atomic N overlayer on ZrSi$_{2}$(021) with Si termination, axes c < a < b, 4.9 N atoms/nm² by rev-vdW-DF2 (remark: this method missed its lab check on pure metals) -> mean adsorption energy per N atom, N taken from gaseous NH$_{3}$ minus 3/2 H$_{2}$, negative if exothermic -0.11 eV